Computed values

A Na_Zr center (15-fold site) in Zr3AlC (Cmcm, no. 63) (1/18 substitution) was studied in DFT-PBEsol, where its density of states within about 0.4 eV of the Fermi level equals 0.683 states/eV per atom.
ordered GeSe0.5Te0.5 (R3m, no. 160) was studied in SCAN, where its theoretical band gap equals 0.59 eV.
FePd4CoPt3 (Cm, no. 8) was studied in DFT-r2SCAN, where its net magnetic moment equals 0.85 μB per atom.
Within DFT-PBEsol, A15 Cr3Pt is found to have a density of states within about 0.4 eV of the Fermi level of 1.351 states/eV per atom.